InGaZnO4 in P2/m, no. 10, O interstitial paired with a Hf-on-In substitution, Ga and Zn ordered in rows, charge +2, spin 1/2, on the In site with 6 O at a mean 2.19 Å, about Cs symmetry, nucleus: In with 6 O at 2.09 to 2.27 Å, 2.98 Å from the atom with the most spin, mean of 2 alike by PBEsol on HSE06 geometries (remark: the isotropic part lacks core polarization) => A_iso(¹¹⁵In) -30.2 MHz, b(¹¹⁵In) (A∥ = a + 2b) 7.05 MHz
cubic In2O3, interstitial H paired with a N-on-O substitution, charge +1, spin 1/2, about C1 symmetry, nucleus: In with 5 O at 2.15 to 2.23 Å and 1 N at 2.19 Å, 2.19 Å from the atom with the most spin by hybrid DFT (HSE06) (remark: this charge is never the stable one; the isotropic part lacks core polarization) => A_iso(¹¹⁵In) -164 MHz, b(¹¹⁵In) (A∥ = a + 2b) -0.92 MHz